Task: estimate the HSE06 result for glassy Si-Al-Sc-O-N (cation ratio Si:Al:Sc = 69:18:13, N/(N+O) = 0.34) (remark: a learned potential made the glass).
Answer: calculated band gap Eg including band-tail states 4.392 eV

Task: estimate the HSE06 result for glassy SiScTiOx (Si:Sc:Ti = 70:20:10) (remark: a learned potential made the glass).
Answer: calculated band gap Eg including band-tail states 4.564 eV

Q: What does HSE06 give for amorphous Si83Al12Ti5 oxide (remark: a learned potential made the glass)?
A: The calculated band gap Eg including band-tail states is 5.174 eV.

Task: estimate the HSE06 result for glassy Si-La-O-N (cation ratio Si:La = 59:41, N/(N+O) = 0.23) (remark: a learned potential made the glass).
Answer: calculated band gap Eg including band-tail states 4.594 eV

Task: estimate the HSE06 result for hydrogenated amorphous silicon, with 10% H (remark: a learned potential made the glass).
Answer: calculated Eg including band tails 1.47 eV

Q: What does HSE06 give for glassy Si-Mg-O-N (cation ratio Si:Mg = 80:20, N/(N+O) = 0.39) (remark: a learned potential made the glass)?
A: The calculated band gap Eg including band-tail states is 4.543 eV.

Q: What does r2SCAN give for glassy Si-Mg-Ti-Sc-O-N (cation ratio Si:Mg:Ti:Sc = 72:14:8:6, N/(N+O) = 0.23) (remark: a learned potential made the glass)?
A: The calculated band gap Eg including band-tail states is 2.007 eV.

Q: What does HSE06 give for glassy LaSiAlOx (La:Si:Al = 46:30:24) (remark: a learned potential made the glass)?
A: The calculated band gap Eg including band-tail states is 5.561 eV.

Task: estimate the r2SCAN result for glassy Si-Ta-O-N (cation ratio Si:Ta = 90:10, N/(N+O) = 0.4) (remark: a learned potential made the glass).
Answer: calculated band gap Eg including band-tail states 2.395 eV

Task: estimate the HSE06 result for glassy Si-Y-O-N (cation ratio Si:Y = 58:42, N/(N+O) = 0.27) (remark: a learned potential made the glass).
Answer: calculated band gap Eg including band-tail states 4.547 eV

Q: What does HSE06 give for amorphous Si92Sc8 oxynitride with 36% N (remark: a learned potential made the glass)?
A: The calculated band gap Eg including band-tail states is 4.646 eV.

Task: estimate the HSE06 result for amorphous La51Si41Ti8 oxynitride with 27% N (remark: a learned potential made the glass).
Answer: calculated band gap Eg including band-tail states 3.960 eV

Task: estimate the r2SCAN result for amorphous Al65Sc22La13 oxide (remark: a learned potential made the glass).
Answer: calculated band gap Eg including band-tail states 4.262 eV

Task: estimate the HSE06 result for glassy LaSiOx (La:Si = 58:42) (remark: a learned potential made the glass).
Answer: calculated band gap Eg including band-tail states 5.673 eV

Task: estimate the HSE06 result for glassy SiTaOx (Si:Ta = 74:26) (remark: a learned potential made the glass).
Answer: calculated band gap Eg including band-tail states 5.399 eV

Task: estimate the HSE06 result for glassy Si-Mg-O-N (cation ratio Si:Mg = 57:43, N/(N+O) = 0.33) (remark: a learned potential made the glass).
Answer: calculated band gap Eg including band-tail states 4.146 eV